Calculated properties

Crystal & Space group & Case & Theory & Remark & Result \\
\hline
amorphous MoO$_3$, OH coverage 4.1 nm⁻² (native MoOx model) & - & reaction O-H* + MoO2Cl2 → O-MoO2Cl* + HCl at a full inhibitor layer of (dimethylamino)trimethylsilane (bound by SiMe3(NMe2) + H* → SiC3H9* + C2H7N; 2.7 per nm²), less one molecule per cell,, 1.46 nm² slab cell, gas phase at 10 Pa & transition-state theory on HSE06-D3(BJ)//r2SCAN+rVV10 & not checked against measurements; from a constrained structure, not a true saddle; one patch of a glass that a learned potential made; with estimated vibrations & activation energy for reaction out of the adsorbed state from the Arrhenius equation at 400 °C 0.75 eV; log10 of the first-order rate constant for reaction of the adsorbed species, in s⁻¹, at 400 °C 7.6; log10 of the fraction of impinging molecules that react at 400 °C -3.2 \\
VSi$_2$ & P6$_2$22, #180 & Si excess of 0.2 at.% & PBEsol + transition-state theory with r2SCAN vibrations & the same calculation in r2SCAN missed its lab check on diffusion in compounds; leaves out a mechanism that could be faster; a lower path may exist & in-plane (basal) diffusion activation energy Q at 300 °C for net transport of entire formula units (not tracer diffusion) 4.55 eV; base-10 logarithm of the in-plane (basal) formula-unit diffusion coefficient for net, non-tracer transport, in cm²/s, at 100 °C -64.8; base-10 logarithm of the in-plane (basal) formula-unit diffusion coefficient for net, non-tracer transport, in cm²/s, at 300 °C -43.2; base-10 logarithm of the in-plane (basal) formula-unit diffusion coefficient for net, non-tracer transport, in cm²/s, at 400 °C -37.2 \\
a-SiO$_2$ with an OH site density of 4.1 sites/nm² & - & reaction O-H* + Ru(tmm)(CO)3 → O-Ru(CO)3(tmm·H)* (Ru(tmm)(CO)3 = tricarbonyl(trimethylenemethane)ruthenium) at a full inhibitor layer of butylphosphonic acid (bound by BuPO3H2 + OH* → PC4H10O3* + H2O; 3.4 per nm²), less one molecule per cell,, A = 1.45 nm² per cell & rev-vdW-DF2//r2SCAN+rVV10 & not checked against measurements; one patch of a glass that a learned potential made; the slab has a lower form & apparent barrier (transition state vs. separated reactants) 1.21 eV; E$_a$ from the adsorbed state 1.81 eV; ΔE‡ shift of the TS level by the inhibitor (inhibited − uninhibited, best site on each) 0.97 eV; reaction energy to the adsorbed products, relative to the separated reactants 0.33 eV \\
amorphous In-Ga oxide (In:Ga = 3:1) & - & O atom (neighbours Ga at 1.92 Å (which has 4 O), In at 2.15 Å (5 O), In at 2.22 Å (6 O), In at 2.23 Å (6 O); 2.71 Å from the defect) at an O vacancy holding one H (charge +1; as H on metal; the missing O was bonded to 2 In and 2 Ga; nearest metals Ga at 2.0 Å, In at 2.1 Å, Ga at 2.3 Å, In at 2.7 Å and Ga at 3.3 Å) & HSE06 on r2SCAN geometries & such values missed their lab check; a learned potential made the glass & electric quadrupole coupling constant C_Q of the O-17 nucleus 2.38 MHz; EFG asymmetry parameter η 0.72 \\